DFT results

Formula  Space group  Method  Vzz(La) [×10²¹ V/m²]  (Vxx − Vyy)/Vzz at the La site  Size of the La NMR quadrupolar coupling CQ [MHz]  Maximum lanthanum nuclear quadrupole resonance (NQR) frequency [MHz]  Vzz(Te) [×10²¹ V/m²]  (Vxx − Vyy)/Vzz at the Te site
lanthanum monotelluride (LaTe)  P6₃/mmc  r²SCAN+rVV10  -0.41  0.00  2.04  0.436  -0.16  0.00